Relaxed structures from a DFT study of Ti on Al's site next to Y on Al's site in AlN (P63mc)

They can include metastable forms, forms that only their symmetry keeps from distorting, and reference structures, such as a clean host or a free molecule. Many lattices were held, and may come from another functional. Learned potentials proposed many of the starting structures, and made any amorphous part.

A supercell with the defect (78 Al, 80 N, 1 Ti and 1 Y atoms, charge +1), relaxed in r2SCAN:
160
Lattice="-12.4285 0 0 6.2142 -5.3817 9.9579 -1.5536 13.4542 0" pbc="T T T"
Al -12.428 1.797 0.004
Al -9.324 1.798 0.005
Al -7.771 4.488 0.003
Al -4.662 4.48 0.003
Al -1.549 4.483 -0.001
Al -12.427 7.175 0.009
Al -6.212 7.171 0
Al -3.11 7.169 -0.001
Al -10.878 9.868 0.015
Al -1.558 9.867 0.006
Al -6.237 1.811 0.07
Al -3.088 1.807 0.075
Al -6.213 12.529 0.07
N -10.881 -0.886 1.89
N -7.752 -0.886 1.895
N -4.658 -0.921 1.95
N -1.562 -0.889 1.894
N -9.322 1.793 1.902
N -6.232 1.811 1.948
N -3.087 1.808 1.948
N -0.003 1.793 1.899
N -10.876 4.474 1.895
N -7.767 4.484 1.901
N -4.658 4.481 1.9
N -1.556 4.477 1.892
N -9.316 7.162 1.891
N -6.212 7.172 1.899
N -3.112 7.169 1.891
N -0.001 7.173 1.919
N -7.757 9.868 1.892
N -4.66 9.867 1.893
N -1.556 9.868 1.915
N -10.877 9.867 1.96
Al -9.288 8.948 2.432
Al -10.872 11.702 2.433
Al -10.877 0.909 2.488
Al -7.772 0.907 2.506
Al -4.661 0.899 2.479
Al -1.547 0.9 2.511
Al -9.318 3.586 2.49
Al -6.214 3.6 2.511
Al -3.107 3.596 2.512
Al -0.003 3.586 2.49
Al -10.865 6.262 2.473
Al -7.759 6.271 2.489
Al -4.661 6.274 2.492
Al -1.569 6.265 2.476
Al -6.205 8.964 2.483
Al -3.122 8.958 2.474
Al -0.023 8.957 2.487
Al -7.768 11.654 2.502
Al -4.653 11.652 2.506
Al -1.561 11.677 2.472
N -9.312 -1.703 4.345
N -9.245 8.931 4.344
N -6.217 -1.798 4.4
N -3.1 -1.798 4.4
N -0.003 -1.764 4.362
N -7.761 0.916 4.398
N -4.662 0.898 4.389
N -1.554 0.905 4.401
N 1.552 0.915 4.389
N -9.312 3.584 4.388
N -6.208 3.599 4.404
N -3.117 3.588 4.402
N -0.003 3.591 4.391
N -7.756 6.268 4.391
N -4.662 6.276 4.393
N -1.582 6.251 4.364
N 1.576 6.258 4.363
N -6.203 8.961 4.38
N -3.134 8.954 4.362
N -0.04 8.944 4.461
Al -0.01 7.066 4.94
Ti -10.81 9.906 4.851
Al -1.647 9.911 4.941
Al -7.729 -0.851 4.992
Al -4.652 -0.889 4.978
Al -1.563 -0.88 4.987
Al 1.525 -0.861 4.975
Al -9.317 1.798 4.985
Al -6.202 1.808 4.982
Al -3.115 1.795 4.983
Al -0.005 1.801 4.985
Al -7.762 4.477 4.987
Al -4.66 4.49 4.994
Al -1.565 4.466 4.988
Al 1.562 4.463 4.977
Al -9.307 7.131 4.975
Al -6.208 7.171 4.982
Al -3.111 7.17 4.976
Al -7.714 9.873 4.986
Al -4.666 9.864 4.982
N 3.361 -3.438 6.722
N -0.222 -3.459 6.791
N -0.003 6.908 6.789
N -6.167 -3.582 6.872
N -3.149 -3.581 6.876
N -4.661 -0.888 6.876
N -1.584 -0.852 6.879
N 1.554 -0.909 6.872
N -7.728 -0.848 6.878
N -6.204 1.814 6.885
N -3.123 1.795 6.886
N 0.002 1.783 6.88
N 3.115 1.779 6.884
N -1.578 4.426 6.886
N 1.578 4.427 6.874
N -7.767 4.482 6.889
N -4.662 4.493 6.896
N -9.331 7.177 6.875
N -6.215 7.172 6.887
N -3.1 7.179 6.886
Y 0.005 8.967 7.42
Al -6.197 -1.786 7.468
Al -3.115 -1.786 7.465
Al -0.055 -1.739 7.47
Al 3.159 -1.707 7.464
Al -7.747 0.926 7.479
Al -4.665 0.898 7.473
Al -1.567 0.919 7.472
Al 1.554 0.899 7.471
Al -6.21 3.597 7.481
Al -3.128 3.571 7.483
Al 0.002 3.571 7.467
Al 3.122 3.564 7.477
Al -1.578 6.201 7.467
Al 1.57 6.197 7.465
Al -7.765 6.271 7.474
Al -4.66 6.279 7.48
Al -9.229 8.97 7.463
Al -6.207 8.964 7.479
Al -3.175 8.986 7.469
N -4.663 -4.483 9.373
N -1.551 -4.478 9.37
N 4.65 -4.478 9.353
N -6.215 -1.797 9.364
N -3.107 -1.794 9.367
N -0.002 -1.796 9.368
N 3.108 -1.804 9.353
N -4.665 0.895 9.376
N -1.553 0.9 9.37
N 1.555 0.889 9.365
N 4.665 0.899 9.377
N -6.213 3.592 9.391
N -3.115 3.588 9.393
N 0.003 3.583 9.366
N 3.112 3.583 9.376
N -7.774 6.281 9.373
N -4.658 6.28 9.389
N -1.547 6.277 9.368
N 1.548 6.276 9.364
N 1.553 -4.485 9.606
Al -4.66 -0.902 9.956
Al -3.107 1.783 9.953
Al -1.546 4.48 9.952
Al 1.554 4.478 9.957
Al -6.221 7.182 9.953
Al -3.095 7.184 9.953
Al 3.097 7.178 9.956
